First-principles data

Calculations on Na₄PNF₂ (space group P3m1) (P = 3 GPa) with GGA-PBE yield a cell length a of 3.710 Å, a cell length c of 10.32 Å, a mass per unit volume of 2.361 g/cm^3, a mean NN distance of 2.194 Å, a shortest bond length from Na to its first coordination sphere of 2.142 Å and a longest Na–neighbour distance in the first coordination sphere of 2.501 Å.